| Compound | Symmetry | System | Method | Remark | Result |
|---|---|---|---|---|---|
| Ta4Pd | Fmmm | (010) surface, 4.5 Å film | GGA-PBEsol | - | E_vac − EF 4.6 eV |
| orthorhombic BaSeS | Cmcm, no. 63 | - | PET-OMat-S+D3(BJ) (machine-learned potential) | without LO-TO splitting | highest-frequency Γ mode without LO–TO splitting 352 cm⁻¹ |
| orthorhombic AlYGeO5 | Pbam, no. 55 | Bi substituting for Ge, 1 out of 4 | r²SCAN | - | a-axis lattice constant 7.316 Å; b lattice parameter 8.466 Å; cell length c 5.721 Å; average bond length at the dopant site (5 nearest neighbors) 2.116 Å; relative change in mean atomic volume 4.624 % |
| monoclinic Au4Y | C2/m, no. 12 | Cd substituting for Au, 1 out of 24 | HSE | - | substitutional energy 0.2 eV |
| tetragonal PbFAt | P4/nmm, no. 129 | isolated sheet, 1L | HSE | - | calculated direct band gap 3.071 eV |
| Li2BaSrBi2 | P-3m1 | (11-20) surface, 9.9 Å film | PET-OMat-S (machine-learned potential) | - | surface formation energy 0.5 J/m2 |
| monoclinic ordered GeSe0.75Te0.25 | P21/m, no. 11 | - | rev-vdW-DF2 | - | mean atomic volume 25 Å³ per atom |
| orthorhombic GaPd4Y2Ge3 | C222, no. 21 | As substituting for Ge (4-fold site), 1 out of 9 | r²SCAN | - | substitutional energy 0.0 eV |
| orthorhombic SnGa3Au4Ba2 | C222, no. 21 | Ni substituting for Au (site 2 of 3), 1 out of 12 | PET-OMat-S (machine-learned potential) | - | substitutional energy 0.6 eV |
| orthorhombic Au3Ba2Si | Pmm2, no. 25 | neutral Au vacancy (next to 2 Si), simulation box of 24 atoms | r²SCAN | - | density of states within about 0.4 eV of the Fermi energy 0.550 states/eV per atom |
| cubic UHf3N4 | Pm-3m, no. 221 | - | LDA (VWN) | - | density of states within about 0.4 eV of the Fermi energy 0.543 states/eV per atom |
| rock-salt TiN | Fm-3m, no. 225 | Sc substituting for Ti, 12.5% Sc-doped | r²SCAN | - | density of states within about 0.4 eV of the Fermi energy 0.405 states/eV per atom |
| tetragonal NiTi2B2 | P4/mbm, no. 127 | Co substituting for Ni, 1 out of 8 | AM05 | doubtful: it includes the strain energy of another functional's geometry | substitutional energy -0.3 eV |
| CaMg3O8 | R-3 | - | LDA | doubtful: it includes the strain energy of another functional's geometry | formation energy -2.1 eV atom⁻¹ |
| orthorhombic Pd4InSb3 | Imm2, no. 44 | (010) face, 16.8 Å thick layer | GGA-PBEsol | - | surface formation energy 1.2 J/m2 |
| orthorhombic Zn2AuCu5Ba8 | Fmm2, no. 42 | - | LDA | doubtful: it includes the strain energy of another functional's geometry | formation energy -0.1 eV atom⁻¹ |